When MgWSe4 (P2/c) is calculated with PET-OMAD-S (machine-learned potential) (remark: without LO-TO splitting), the highest phonon wavenumber at q = 0 (without LO–TO splitting) is 264 cm^-1.

When Hf2RhAu3 (P4mm) (+1% uniaxial strain along [110], other dimensions held) is calculated with DFT-PBEsol (remark: without LO-TO splitting), the highest phonon wavenumber at q = 0 (without LO–TO splitting) is 168 cm^-1.